First-principles data

According to r²SCAN, ScCd3 (P63/mmc) has an average QTAIM charge of Sc of 1.44 e and an average QTAIM charge of Cd of -0.48 e.
According to GW (G₀W₀@r2SCAN), CdAlAsSe (R3m) has a calculated minimum direct band gap of 2.33 eV, a quasiparticle weight at the valence band maximum of 0.77, a CBM quasiparticle weight Z of 0.80, a calculated band gap with SOC of 2.22 eV and a calculated lowest direct energy gap with spin–orbit effects of 2.22 eV.